Mg7In2 (P-31m), (0001) surface, 7.8 Å film by GAM => surface energy 0.92 J/m2
Ni7Zr2 (C2/m, #12), (001) face, 17.9 Å film by MACE-MPA-0 (machine-learned potential) => surface energy 2.16 J/m2
AgAuCoSn2 (P3m1, #156), (11-20) face, 6.5 Å film by HSE03 (remark: doubtful: it includes the strain energy of another functional's geometry) => surface energy 0.34 J/m2
PdTiZn2 (F-43m, #216), (110) face, 6.5 Å film by DFT (PBEsol) => surface energy 1.74 J/m2
BiCuO3 (Pnma, #62), (100) face, 13.2 Å film by vdW-DF-cx (remark: doubtful: it includes the strain energy of another functional's geometry) => surface energy 0.78 J/m2
AgBaSn (P4/nmm, #129), (100) face, 7.3 Å film by BEEF-vdW (remark: doubtful: it includes the strain energy of another functional's geometry) => surface energy 0.57 J/m2
V3GaC (Cmcm), (110) surface, 5.7 Å film by HSE12 (remark: doubtful: it includes the strain energy of another functional's geometry) => surface energy 2.99 J/m2
Mg2Y3Au2AgIn (Amm2), (110) surface, 7.7 Å film by r2SCAN meta-GGA => surface energy 1.25 J/m2
InSbTe2 (R3m, #160), (11-20) face, 6.4 Å film by WC (remark: doubtful: it includes the strain energy of another functional's geometry) => surface energy 0.40 J/m2
AsBi2Te (R-3m, #166), (10-10) face, 7.8 Å film by PET-OMat-S (machine-learned potential) => surface energy 0.28 J/m2
Br2Cl2MgRb2 (I4/mmm, #139), (100) face, 12.5 Å film by optPBE-vdW => surface energy 0.31 J/m2
Cd2MgS2Te (P3m1, #156), (11-20) face, 4.2 Å film by PET-MAD-S 1.6 (machine-learned potential) => surface energy 0.31 J/m2
AuIn2Pd8 (C2/m, #12), (001) face, 12.1 Å film by HSE06 hybrid DFT (remark: doubtful: it includes the strain energy of another functional's geometry) => surface energy 1.41 J/m2
AuCa2Ga (Fm-3m, #225), (110) face, 7.6 Å film by DFT (PBEsol) => surface energy 0.79 J/m2
N2NbSc (P6_3/mmc, #194), (11-20) face, 4.6 Å film by MACE-MPA-0 (machine-learned potential) => surface energy 2.35 J/m2
Al3Cu3Ni2 (P-62m, #189), (10-10) face, 5.6 Å film by HSE06 hybrid DFT (remark: doubtful: it includes the strain energy of another functional's geometry) => surface energy 1.97 J/m2
Cs2TeCl4Br2 (I4/mmm), (100) surface, 11.3 Å film by SevenNet-l3i5 (machine-learned potential) => surface energy 0.04 J/m2
Ga4AlAs4Sb (R3m), (11-20) surface, 8.1 Å film by HSE06 hybrid DFT => surface energy 0.60 J/m2
InGaTe3 (C2), (100) surface, 6.4 Å film by r2SCAN meta-GGA => surface energy 0.23 J/m2
MoPt4W (P4/mmm, #123), (110) face, 5.8 Å film by SCAN+rVV10 (remark: doubtful: it includes the strain energy of another functional's geometry) => surface energy 3.13 J/m2
Al3V2 (P4_132, #213), (001) face, 11.6 Å film by HSEsol (remark: doubtful: it includes the strain energy of another functional's geometry) => surface energy 1.89 J/m2
GaIn6Sn2 (C2/m, #12), (100) face, 6.2 Å film by optB88-vdW (remark: doubtful: it includes the strain energy of another functional's geometry) => surface energy 0.43 J/m2
C14 Laves phase Cr2Ti, (10-10) face, 12.5 Å film by r2SCAN meta-GGA => surface energy 3.07 J/m2
F3Li2Rb (Immm, #71), (100) face, 5.8 Å film by mBEEF (remark: doubtful: it includes the strain energy of another functional's geometry) => surface energy 0.46 J/m2